First-principles data

With r2SCAN, we obtain for Ca2Ge3O8 (C2/m) a shallow-donor binding energy in the hydrogenic effective-mass approximation of 71.2 meV, an effective Bohr radius of a hydrogenic donor of 10.0 Å and a static relative permittivity εr screening a point charge of 10.1.

Calculations on an interstitial Cd atom in GeO8Sn3 (Immm) with a hydrogen-like model (on r²SCAN's band mass) (remark: a hydrogen-like estimate) yield a defect donor level below the conduction band edge of 0.02 eV and an ionisation energy of the defect's deepest level with respect to the closer band edge of 0.08 eV.

With r²SCAN+rVV10, we obtain for As4Se3 (010) (Pnma) a surface energy γ of 0.2 J m-2.

With HSE06 with spin-orbit coupling, we obtain for BiCuOTe (P4/nmm) a difference between the direct and fundamental band gaps (HSE06+SOC) of 0.08 eV and a SOC-induced band gap narrowing (HSE06) of 0.24 eV.

Calculations on Al7Cd8Sb8ScTe8 (2-15) (P1) with r2SCAN yield a surface energy γ of 0.4 J m-2.

Calculations on Al72BaLa23 (P-6m2) (no spin) with r2SCAN yield an average volume per atom of 23 Å3/atom.

Calculations on InScTe3 (Fddd) with r2SCAN yield an average volume per atom of 32 Å3/atom.

With HSE06, we obtain for Rb4MgF6 (R-3c) a computed minimum direct band gap of 7.85 eV.

With r²SCAN+rVV10, we obtain for Mg3O12Si4 (Cc) a shear elastic modulus of 31 GPa and an elastic modulus of 82 GPa.

With RPBE, we obtain for GaGeHf (131) (Cmcm) a DFT-RPBE adsorption energy E_ads of C of 2.25 eV.

Calculations on GeSi7 (P-43m) with r2SCAN yield an elongation of the crystal's equilibrium form of 1, an ECS flatness of 1, a surface energy weighted by Wulff facet area fractions of 1.466 J m-2, a nanoparticle formation energy (size 5 nm) of 0.237 eV/atom and a Wulff crystal sphericity of 0.96.

With HSE06+D3, we obtain for O32Se15Ti (Cm) a computed minimum direct band gap of 4.61 eV, a computed SOC-corrected band gap of 4.61 eV, a ρ of 4.21 g/cc and an energy relative to competing phases of 42 meV atom⁻¹.

Calculations on F4Na2Zn (Pbam) with HSE06 yield a computed minimum direct band gap of 7.05 eV, a ρ of 3.62 g/cc and an energy relative to competing phases of -4 meV atom⁻¹.

With optB86b-vdW, we obtain for ISSm (R-3m) (remark: 4f moments left out) a total magnetic moment per atom of 0.0 μ_B/atom.

Calculations on In2Ni (I4/mmm) with r2SCAN yield an enthalpy of formation of -0.2 eV/atom.

Calculations on In5As3Se3 (Cm) with HSE06 yield an average volume per atom of 30 Å3/atom.